DFT results

Ba3SrO4 (barium strontium oxide) (Pm-3m), sheared by +3% between the [110] and [001] axes by DFT-HSE06 -> calculated band gap 3.44 eV
Al4Sr2Te5Se3 (P1) by DFT-r2SCAN -> volume 31.4 Å³/atom